{"formula": "SrRuO3", "sg": "R-3c", "expt.": "SrRuO3 (Pnma): resistivity = 340 μΩ cm (298 K), resistivity = 280 μΩ cm (single crystal, 300 K)", "xc": "DFT-PBEsol", "electrical resistivity along the a axis at 300 K [μΩ-cm]": 53, "resistivity ρ_c at T = 300 K [μΩ-cm]": 57}